Simulation summary

| Formula | Symmetry | System | Theory | Remark | Result |
|---|---|---|---|---|---|
| Sr2ZnO2Br2 | C2/m | - | OFR2 | - | atomic volume 21.4 A^3/atom |
| TaVGa | Imma | -0.5% biaxial strain in the (100) plane | PBEsol | - | atomic volume 14.7 A^3/atom |
| TiTaN | P4/mmm | - | HSE06 | - | calculated band-gap energy 0.00 eV |
| BaInSnH | P3m1 | - | PET-OMAD-S (machine-learned potential) | - | K_0 37 GPa |
| PdNi2Sn | P4/mmm | - | PBEsol | - | bulk resistivity × MFP, basal plane 40.45 10⁻¹⁶ Ω m²; ρλ along the c-axis 27.93 10⁻¹⁶ Ω m²; Poisson's ratio (Voigt–Reuss–Hill average) 0.313; polycrystalline longitudinal sound velocity 5.271 km/s; transverse elastic wave velocity in the polycrystal 2.750 km/s; Debye temperature from elastic constants 384.0 K |
| YSc₂InN₄ | Cmmm | - | WC | doubtful | directionally averaged hole effective mass (harmonic mean) 0.427 m_0 |
| GeSi7C2 | R3m | at 4 GPa | r2SCAN | - | minimum optical phonon frequency ω_min at the Γ point (imaginary modes negative) 82.94 1/cm |
| NiAu4Ag | P4/mmm | +1.5% shear strain between [100] and [001] | AM05 | - | calculated band-gap energy 0.00 eV |